- SrNi2Ge (#166): r2SCAN elastic stiffness C11 195 GPa, elastic stiffness C12 76.3 GPa, elastic stiffness C13 25.3 GPa, elastic stiffness C33 121 GPa, elastic stiffness C44 15.9 GPa, elastic stiffness C14 0.6 GPa
- Fe2Pt9Ag (#123): r2SCAN D(E_F) 0.71 per eV per atom